Calculated properties

[r2SCAN, from the Fermi surface] La4As3Te [No. 166]: average plasma frequency = 2.87 eV